Computed values

With r2SCAN+D4, we obtain for In2Ga3AlSb5As (Cm) (remark: doubtful: it includes the strain energy of another functional's geometry) a formation enthalpy of -0.2 eV per atom.
Calculations on neutral aluminum on the indium site (Al(In)) in InAlSb2 (P3m1) (vs. pure elements, 36 atoms/cell) with PET-MAD-S 1.6 (machine-learned potential) yield a defect formation energy of -0.1 eV.
Calculations on a (101) film of BaMn2P2 (slab thickness of about 11 Å) with DFT-r2SCAN yield a magnetic moment per atom of 0.9 μ_B/atom.
With DFT-PBEsol, we obtain for HfZr3C4 (Pm-3m) an a-axis lattice constant of 4.655 Å.
With WC, we obtain for the (010) surface of Ta2O5 (Cmmm) (13.0 Å film) an electron affinity χ of 4.7 eV. Experimentally, Ta2O5 (phase not stated) has an electron affinity of 3.3 eV.
Calculations on the (001) surface of B20 MnSi (P213) (6.8 Å film) with DFT-PBE yield a DOS near E_F (about ±0.2 eV) of 0.591 states/eV per atom, a spin polarisation in the vicinity of the Fermi level of -33.78 % and a max. atomic spin moment m_s of 2.721 Bohr magnetons.
Calculations on HfNbW2C3 (R3m) with DFT (LDA) yield a DOS near E_F (about ±0.4 eV) of 0.293 states/eV per atom.
Calculations on AlGaO3 (R32) with DFT-PBEsol yield a formation enthalpy of -2.5 eV per atom.